Simulation summary

amorphous indium zinc oxide with an atomic In:Zn ratio of 5:1, In atom (bonded to 5 O at 2.07 to 2.33 Å), non-defective cell, melt-quench realization 7 | r2SCAN with semicore states (remark: such values missed their lab check, which had only other elements; a learned potential made the glass) | quadrupole coupling constant C_Q of ¹¹⁵In: 163 MHz
α-cristobalite SiO2(101) with 4.9 single silanols per nm², band of the O-H stretch of OH bonded to Si (one mode per cell) at the reacting site after the step O-H* + RuCpEt(CO)2 → O-Ru(C5H5)(CO)2* + C2H6, 1.6 nm² cell | GGA-PBEsol (remark: such values missed their lab check in r2SCAN+rVV10; the product may have lower forms) | harmonic vibrational wavenumber ν̃: 3682 cm^-1
short-circuited Cu(001)/PbTiO3(001)/Cu(001) capacitor with a tetragonal P4mm film, abrupt interfaces, fcc Cu strained to match a single-domain film of 16 cation planes, TiO2-terminated below and PbO-terminated above, P_up state formed spontaneously from P_down | PBEsol with a finer k-mesh on r2SCAN+rVV10 geometries (remark: the same calculation in HSE06 missed its lab check; the electrode is strained by up to 8.7%; a band edge is near the Fermi level in r2SCAN+rVV10, so carriers may spill into the film) | Φ_n (P pointing away from the interface): 0.74 eV | n-type SBH (polarization into the interface): 0.10 eV | φ_Bp at the interface where P points from the electrode into the film: 0.92 eV | hole injection barrier at the electrode to which the polarization points: 1.56 eV
reaction Si(CH3)(N(CH3)2)* → SiN(CH3)2* + CH3* on W(110) | optB88-vdW//rev-vdW-DF2 (remark: the same calculation in rev-vdW-DF2 missed its lab check) | activation barrier relative to the adsorbed reactant: 1.06 eV
Ge(110), with one H on each top Ge atom, etch step (*Ge)(*GeH)GeI2 + I2(g) → (*Ge)GeI3 + *GeHI (I2 breaking the Ge-Ge chain bond; once the site has reacted with 1 HI), 1.36 nm² cell | r2SCAN+rVV10 (remark: not checked against measurements; other bonds change too) | reaction energy from the separated reactants to the product: -1.43 eV
Al(N(CH3)2)2* + CuCl* → Al(N(CH3)2)2Cl* + Cu* on η2-CuAl(001) (axis convention b < c < a), Al/Cu termination | optB88-vdW//rev-vdW-DF2 (remark: this method puts whole depositions too far uphill) | surface reaction energy ΔE, each adsorbate in its own cell: -0.08 eV
AlOs (space group Pm-3m, no. 221), calcium replacing osmium (Ca(Os)), rich limits from the elemental reference phases or the onset of spontaneous vacancy formation, neglecting secondary compound phases | r²SCAN (remark: not checked against measurements) | defect formation energy of dissolved Ca, Os-rich chemical potentials, bulk Ca reference: 2.35 eV | defect formation energy of dissolved Ca, Al-rich chemical potentials, bulk Ca reference: 1.47 eV
diffusion of phosphorus in bulk copper | r²SCAN (remark: this method missed its lab check) | overall diffusion activation energy (migration plus any defect formation): 1.50 eV